Computed values

According to DFT-r2SCAN, Sc5Pt2Ga5 (space group C2/m) has a reflectance at 450 nm of 53 %, a reflectance at 550 nm of 52 %, a reflectance at 633 nm of 52 % and a reflectance at 650 nm of 52 %.

At the r2SCAN+rVV10 level, hexagonal SrPdBi (space group P6₃/mmc) shows a reflectance at 450 nm of 47 %, a reflectance at 550 nm of 41 %, a reflectance at 633 nm of 42 % and a reflectance at 650 nm of 41 %.

According to DFT-r2SCAN, tetragonal ZrTiPdCu (space group P4mm) has a reflectance at 450 nm of 54 %, a reflectance at 550 nm of 62 %, a reflectance at 633 nm of 55 % and a reflectance at 650 nm of 55 %.

At the DFT-r2SCAN level, tetragonal BaRuAuP (space group P4/nmm) shows a reflectance at 450 nm of 32 %, a reflectance at 550 nm of 41 %, a reflectance at 633 nm of 47 % and a reflectance at 650 nm of 46 %.

According to DFT-r2SCAN, cubic BaNiSi (space group P2₁3) has a reflectance at 450 nm of 50 %, a reflectance at 550 nm of 56 %, a reflectance at 633 nm of 53 % and a reflectance at 650 nm of 52 %.

According to DFT-r2SCAN, tetragonal SrNi₄GeP₂ (space group P4/mmm) has a reflectance at 450 nm of 44 %, a reflectance at 550 nm of 58 %, a reflectance at 633 nm of 61 % and a reflectance at 650 nm of 61 %.

At the DFT-r2SCAN level, tetragonal Fe₆CoAl (space group P4/mmm) shows a reflectance at 450 nm of 53 %, a reflectance at 550 nm of 54 %, a reflectance at 633 nm of 56 % and a reflectance at 650 nm of 56 %.

According to DFT-r2SCAN, La3Au2Zn2Ge4 (space group Immm) has a reflectance at 450 nm of 51 %, a reflectance at 550 nm of 51 %, a reflectance at 633 nm of 49 % and a reflectance at 650 nm of 50 %.

At the DFT-r2SCAN level, TiNi6Pd (space group P4/mmm) shows a reflectance at 450 nm of 65 %, a reflectance at 550 nm of 66 %, a reflectance at 633 nm of 68 % and a reflectance at 650 nm of 68 %.

At the DFT-r2SCAN level, Hf2VAuN (space group P4/mmm) shows a reflectance at 450 nm of 53 %, a reflectance at 550 nm of 49 %, a reflectance at 633 nm of 48 % and a reflectance at 650 nm of 49 %.

According to DFT-r2SCAN, Sc3Ni4Sn4 (space group Immm) has a reflectance at 450 nm of 47 %, a reflectance at 550 nm of 45 %, a reflectance at 633 nm of 48 % and a reflectance at 650 nm of 48 %.

At the DFT-r2SCAN level, tetragonal YMg₂Ag₂ (space group I4/mmm) shows a reflectance at 450 nm of 61 %, a reflectance at 550 nm of 63 %, a reflectance at 633 nm of 64 % and a reflectance at 650 nm of 64 %.

According to DFT-r2SCAN, tetragonal LaNiCuGa₂ (space group P4/nmm) has a reflectance at 450 nm of 50 %, a reflectance at 550 nm of 56 %, a reflectance at 633 nm of 57 % and a reflectance at 650 nm of 58 %.

At the DFT-r2SCAN level, tetragonal Sc₂Hf₂BiSb (space group I4mm) shows a reflectance at 450 nm of 41 %, a reflectance at 550 nm of 38 %, a reflectance at 633 nm of 47 % and a reflectance at 650 nm of 48 %.

According to r2SCAN+rVV10, monoclinic LaAcTh₂As₄ (space group P2/m) has a reflectance at 450 nm of 33 %, a reflectance at 550 nm of 31 %, a reflectance at 633 nm of 27 % and a reflectance at 650 nm of 26 %.

According to DFT-r2SCAN, monoclinic BaZn₁₁Al (space group C2/m) has a reflectance at 450 nm of 78 %, a reflectance at 550 nm of 77 %, a reflectance at 633 nm of 75 % and a reflectance at 650 nm of 75 %.